formula & symmetry & theory & E_f [eV/atom] \\
\hline
trigonal AlGa2Fe6 & P-3m1, no. 164 & r2SCAN & -0.07 \\
hexagonal TlHf3C2 & P63/mmc, no. 194 & r²SCAN+rVV10 & -0.91 \\